DFT-HSE06 run on monoclinic copper zinc gallium selenide CuZnGaSe3 (Cm), Li on the Zn site (Li(Zn)) finished: trap level Et − Ev (0/-) = 0.04 eV, trap depth Ec − Et (0/-) = 1.15 eV
r²SCAN with HSE06 band edges run on Si, monovacancy (V(Si)) (remark: In silicon so small a cell misses the pairing of the vacancy's bonds, so +1 comes out stable, which it isn't, and in r2SCAN the levels were 0.4 eV off) finished: trap level Et − Ev (+/0) = 0.50 eV, trap depth Ec − Et (+/0) = 0.64 eV, trap level Et − Ev (0/-) = 0.76 eV, trap depth Ec − Et (0/-) = 0.39 eV